First-principles data

Task: estimate the r²SCAN+rVV10 result for a 2-atom Ni cluster on TiN(111) capped by 1 ML F occupying the N sites of the following layer (lowest flat-lying form) (remark: the flat form may be barely stable, or a saddle; an idealized termination).
Answer: shortest Ni-Ni distance in the cluster 2.20 Å, d_min to surface F 2.04 Å, total Bader charge of the cluster 0.50 e, Hirshfeld net spin population N↑ − N↓ of the cluster 2.4 μ_B and cluster–substrate binding energy excluding the relaxation of the detached cluster (positive = bound) 0.70 eV

Q: What does r²SCAN+rVV10 give for the Ni_n cluster (n = 4) on silylated α-cristobalite SiO2(101) (OSiMe3 coverage 2.4 nm⁻², OH coverage 2.4 nm⁻²) (lowest heaped or upright form) (remark: may include a change of the surface itself; an atom lies within the surface)?
A: The shortest Ni-Ni distance in the cluster is 2.24 Å, the d_min to surface H is 1.81 Å, the total Bader charge of the cluster is 0.19 e, the Hirshfeld net spin population N↑ − N↓ of the cluster is 3.8 μ_B and the cluster–substrate binding energy excluding the relaxation of the detached cluster (positive = bound) is 2.64 eV.